First-principles data

We ran LAK with a full core hole on r2SCAN geometries on an O atom (neighbours Ga at 1.85 Å (which has 4 O), In at 2.05 Å (5 O), In at 2.12 Å (6 O)) in In-Ga-Zn oxide (amorphous, 3:2:1 metal atomic ratio) (defect-free, melt-quenched sample 4, broadened by 1 eV, energy scale aligned to the experimental peak of ZnO) (remark: such values missed their lab check; a learned potential made the glass) and found that its photon energy at which the O K-edge absorption cross section first reaches 0.25 Mb is 531.92 eV, its spectral centroid E<sub>c</sub> of the oxygen K-edge absorption in the range 528 to 548 eV is 538.54 eV, its energy of the 1st of 2 peaks in the oxygen K-edge X-ray absorption spectrum is 534.0 eV and its E<sub>peak</sub> (O K-edge XAS, 2nd of 2 peaks) is 538.7 eV. When WOF<sub>4</sub>* → WOF<sub>3</sub>* + F* on O-precovered, Si-terminated tetragonal WSi<sub>2</sub>(112) (12.1 O/nm²) (slab area 1.24 × 10⁻¹⁴ cm² per cell) is calculated with harmonic transition-state theory on rev-vdW-DF2 (remark: this method missed its lab check on clean surfaces' barriers; the surface itself rearranges; an adsorbed state may be short-lived; it may split as it lands; the barrier may be too high, as the path starts above the reactants' lowest state; the layer rearranges into a higher form than its reference, and a lower one may exist; may include a further rebuilding of the surface; DFT didn't follow the whole path; an earlier saddle may be higher), the log10(k<sub>f</sub>/s⁻¹) at 200 °C is 1.6, the log10(k<sub>f</sub>/s⁻¹) at 300 °C is 3.5 and the log10(k<sub>f</sub>/s⁻¹) at 400 °C is 4.9.